First-principles data

We ran PBEsol on r2SCAN geometries on the model's 45 Pt atoms bonded to twelve Pt in the electrode in a stack of Pt(111)/a-Al2O3/Pt(111) (remark: atoms' shifts narrowly missed their lab check; one small model of the interface) and found that its mean initial-state Pt 4f CLS relative to the average BE in the electrode interior is -0.04 eV, its lowest Pt 4f binding energy shift in the initial-state approximation, relative to the average binding energy in the electrode interior is -0.16 eV and its maximum initial-state ΔE_B(Pt 4f) relative to the mean E_B inside the electrode is 0.08 eV.